Computed values

[r²SCAN] InGaZnO4 in a low-density amorphous state at 5.53 g/cm³, O atom (bonded to 1 In, 1 Ga and 1 Zn; 3.85 Å from the defect) at an O vacancy holding two H (charge +2; as one H on metal and a hydroxyl; the missing O was bonded to 1 In and 2 Ga; nearest metals Ga at 1.7 Å, In at 2.2 Å, Ga at 2.5 Å, Zn at 3.0 Å and Ga at 3.5 Å) (remark: not checked against measurements; a learned potential made the glass; without the cell's charged background, about 0.2 eV higher per unit of positive charge; with the core hole its sign may differ): initial-state chemical shift of the O 1s binding energy from its mean in the defect-free film = -0.07 eV, O 1s BE shift (initial state only, same atom, defective minus pristine) = 0.06 eV
[r²SCAN] amorphous oxide of Ga and Zn in the atomic ratio 5:1, O atom (bonded to 2 Ga; 3.23 Å from the defect) at an O vacancy holding one H (charge +1; as H on metal; the missing O was bonded to 3 Ga; nearest metals Ga at 1.7 Å, Ga at 1.8 Å, Ga at 2.2 Å, Ga at 3.5 Å and Ga at 3.5 Å) (remark: not checked against measurements; a learned potential made the glass; without the cell's charged background, about 0.2 eV higher per unit of positive charge; with the core hole its sign may differ): initial-state chemical shift of the O 1s binding energy from its mean in the defect-free film = -0.90 eV, O 1s BE shift (initial state only, same atom, defective minus pristine) = 0.01 eV